DFT results

| Crystal | Theory | Shortest adatom–Au bond length at the saddle point of the hop with the lowest activation energy [Å] | h<sub>TS</sub> of the easiest hop (zero at the clean surface's outermost atom) [Å] | Bader charge at the transition state for the most favourable hop [e] | Absolute Hirshfeld spin moment of the adatom at the saddle point of the easiest hop [μ_B] |
|---|---|---|---|---|---|
| Na/Au(111) (single adatom) | r²SCAN+rVV10 | 2.86 | 2.41 | 0.87 | 0.00 |